{"compound": "Ba2Mg2(PO4)2(SeO3)", "space_group": "P21/c, monoclinic", "method": "r2SCAN meta-GGA", "G-modulus [GPa]": 25, "modulus of elasticity [GPa]": 63}
{"compound": "BaCdCl4", "space_group": "I41/a, tetragonal", "method": "r2SCAN+rVV10", "G-modulus [GPa]": 8, "modulus of elasticity [GPa]": 22}
{"compound": "TbDy2Pd", "space_group": "Pnma, orthorhombic", "method": "r2SCAN meta-GGA", "G-modulus [GPa]": 17, "modulus of elasticity [GPa]": 47}
{"compound": "Hf2ReCu", "space_group": "Fm-3m, cubic", "method": "r2SCAN meta-GGA", "G-modulus [GPa]": 69, "modulus of elasticity [GPa]": 184}
{"compound": "PbFe3(PO4)(SO4)(OH)6", "space_group": "R3m, rhombohedral", "method": "r2SCAN+U", "G-modulus [GPa]": 47, "modulus of elasticity [GPa]": 115}
{"compound": "Mg2ZnO3", "space_group": "P-3m1, trigonal", "method": "r2SCAN meta-GGA", "G-modulus [GPa]": 104, "modulus of elasticity [GPa]": 261}
{"compound": "Ti4InN2", "space_group": "Cmcm, orthorhombic", "method": "r2SCAN meta-GGA", "G-modulus [GPa]": 106, "modulus of elasticity [GPa]": 265}
{"compound": "MnVO3-I", "method": "r2SCAN+U", "G-modulus [GPa]": 67, "modulus of elasticity [GPa]": 177}